compound & space group & system & method & computed direct band gap [eV] \\
\hline
cubic sodium hexafluoroarsenate (NaAsF6) & No. 225 & at the lattice parameters of NaSbF6 & r2SCANh & 6.882 \\